HfTe2Se (P21/m)
functional: r²SCAN+D3(BJ)
E_f: -0.87 eV per atom

trigonal Cl2Mg2S (#164)
functional: rev-vdW-DF2
E_f: -1.89 eV per atom

Y2ScGa6 (P6/mmm)
functional: DFT (LDA)
remark: doubtful: it includes the strain energy of another functional's geometry
E_f: -0.66 eV per atom

hexagonal Al3Ca3In2Zn (#189)
functional: DFT-r2SCAN
E_f: -0.37 eV per atom

rhombohedral AlIn2LaO6 (#148)
functional: DFT (LDA)
E_f: -2.62 eV per atom

tetragonal RuTi2W2 (#139)
functional: DFT-PBEsol
E_f: -0.37 eV per atom

monoclinic Cs2PbTe4Zn2 (#12)
functional: DFT-r2SCAN
E_f: -0.84 eV per atom

Sr2Ru4Ge2AsP (Amm2)
functional: SCAN+rVV10
E_f: -0.76 eV per atom

InSbO4 (I41/amd)
functional: MS2
E_f: -1.41 eV per atom

trigonal HfS3TeZr (#156)
functional: OFR2
remark: doubtful: it includes the strain energy of another functional's geometry
E_f: -1.50 eV per atom

In5N4Sb (R3m)
functional: DFT-PBEsol
E_f: 0.10 eV per atom

Sn5C3 (I-42m)
functional: DFT-r2SCAN
E_f: 0.84 eV per atom